Simulation summary

2H-molybdenum disulphide [No. 194], complex of a H interstitial and a Mo vacancy (H_i–V_Mo), 2H polytype, at the measured lattice, charge -3, atom: S with 1 H at 1.36 Å and 2 Mo at 2.43 Å, 1.4 Å from the defect by r2SCAN ΔSCF (remark: such values missed their lab check, which had only other elements) => final-state contribution to the S 2p core-level shift relative to the perfect crystal 0.31 eV